ordered In$_{0.5}$Ga$_{0.5}$As (I$\bar{4}$2d, tetragonal), temperature: 300, bands: hse06, doping: 19
functional: Boltzmann transport at a constant relaxation time (r²SCAN's bands fitted to HSE06's, with spin-orbit coupling)
CRTA Seebeck coefficient α at n$_h$ = 10¹⁹ cm⁻³ and T = 300 K: 246 uV/K
hole inertial (conductivity) effective mass at room temperature for p = 10¹⁹ cm⁻³: 0.43 mₑ
N$_v$*K* (p-type, 10¹⁹ cm⁻³, 300 K): 1.9
p-type power factor maximised over carrier concentration at room temperature for a 10 fs scattering time: 5.5 μW/(cm K²)
doping-optimized p-type power factor along the most favorable axis at room temperature for a 10 fs scattering time: 5.6 μW/(cm K²)
best-to-worst-axis S²σ ratio at room temperature, at the hole concentration that maximizes the best-axis S²σ: 1.0